Crystal  Space group  Case  Theory  Remark  Result
Ga2CaBr5Cl  P212121  window: 120 400  r2SCAN  -  strongest Raman line between 120 and 400 cm⁻¹ 183 cm⁻¹; scattering efficiency of the strongest Raman line between 120 and 400 cm⁻¹ 309.1 10⁻⁹ per cm and steradian; scattering efficiency of all the Raman lines between 120 and 400 cm⁻¹, longitudinal ones aside 649.6 10⁻⁹ per cm and steradian; share of the strongest Raman line between 120 and 400 cm⁻¹ in the spectrum's area 32 %; highest vibration at Γ, without the longitudinal shift 339 cm⁻¹
brannerite-type V2ZnO6  C2/m  -  r2SCAN  with a line 98% as strong at 304 cm⁻¹  strongest Raman line between 120 and 400 cm⁻¹ 173 cm⁻¹
CsPO3  P21/c  -  r2SCAN+rVV10  with a line 93% as strong at 330 cm⁻¹  strongest Raman line between 120 and 400 cm⁻¹ 319 cm⁻¹
ZrBaCl6  R-3  window: 120 400  PBEsol  -  strongest Raman line between 120 and 400 cm⁻¹ 157 cm⁻¹; scattering efficiency of the strongest Raman line between 120 and 400 cm⁻¹ 276.9 10⁻⁹ per cm and steradian; scattering efficiency of all the Raman lines between 120 and 400 cm⁻¹, longitudinal ones aside 583.7 10⁻⁹ per cm and steradian; share of the strongest Raman line between 120 and 400 cm⁻¹ in the area of all above 50 cm⁻¹, longitudinal ones aside 43 %; highest vibration at Γ, without the longitudinal shift 323 cm⁻¹
WO2F2  Cmcm  window: 120 400  LDA  -  strongest Raman line between 120 and 400 cm⁻¹ 307 cm⁻¹; scattering efficiency of the strongest Raman line between 120 and 400 cm⁻¹ 1508.9 10⁻⁹ per cm and steradian; scattering efficiency of all the Raman lines between 120 and 400 cm⁻¹, longitudinal ones aside 3180.8 10⁻⁹ per cm and steradian; share of the strongest Raman line between 120 and 400 cm⁻¹ in the area of all above 50 cm⁻¹, longitudinal ones aside 17 %; highest vibration at Γ, without the longitudinal shift 794 cm⁻¹
AlSbCl6  P63  -  r2SCAN+rVV10  with a line 86% as strong at 134 cm⁻¹  strongest Raman line between 120 and 400 cm⁻¹ 366 cm⁻¹
Rb2N3Br  I4/mmm  window: 120 400  PBEsol  -  strongest Raman line between 120 and 400 cm⁻¹ 162 cm⁻¹; scattering efficiency of the strongest Raman line between 120 and 400 cm⁻¹ 534.0 10⁻⁹ per cm and steradian; scattering efficiency of all the Raman lines between 120 and 400 cm⁻¹, longitudinal ones aside 534.0 10⁻⁹ per cm and steradian; share of the strongest Raman line between 120 and 400 cm⁻¹ in the spectrum's area 76 %; highest vibration at Γ, without the longitudinal shift 2109 cm⁻¹